First-principles data

MoSi2-type Ti2Pd (I4/mmm) by DFT-PBE => K0 141 GPa
Co5O8 (Cmc21) by r²SCAN+U => K0 198 GPa
Cs2LiScBr6 (Fm-3m) by r²SCAN+rVV10 => K0 24 GPa
NiAlCrO4 (P2/c) by r²SCAN+U => K0 221 GPa
CaPt2B (P6_222) by DFT-PBE => K0 133 GPa
Mo3CrCo2B4 (C2) by DFT-r2SCAN => K0 286 GPa
BaGeB2O6 (P1) by DFT-r2SCAN => K0 82 GPa
Ba3GeSi2O9 (Cm) by DFT-r2SCAN => K0 64 GPa